Simulation summary

crystal & symmetry & system & method & remark & result \\
\hline
Zr$_{3}$N$_{2}$O$_{3}$ & No. 36 & +1% biaxial strain parallel to (100) & GGA-PBEsol & - & volume 14.3 Å³/atom \\
HfPbSi$_{3}$O$_{9}$ & No. 188 & - & GGA-PBEsol & - & volume 13.7 Å³/atom \\
MnSi$_{2}$ & No. 140 & - & DFT-LDA & - & volume 12.0 Å³/atom \\
Al$_{6}$Cu$_{5}$Ir & No. 47 & - & r²SCAN & - & density of states within about 0.4 eV of the Fermi level 0.212 states/eV per atom \\
SrCaSn2O6 & I-42m & - & SevenNet-l3i5 (machine-learned potential) & - & lowest optical phonon at the zone centre (negative if imaginary) -143.2 cm⁻¹ \\
PbSrZr2O6 & Amm2 & - & DFT-LDA & doubtful & mean electron effective mass 0.94 m_e \\
ordered NiGe$_{0.5}$Si$_{0.5}$ & No. 11 & - & PW91 & - & volume 13.1 Å³/atom \\
Ni$_{3}$Fe$_{2}$Mn & No. 123 & +0.8% biaxial strain parallel to (001) & r²SCAN+rVV10 & - & net magnetic moment 1.77 μB/atom \\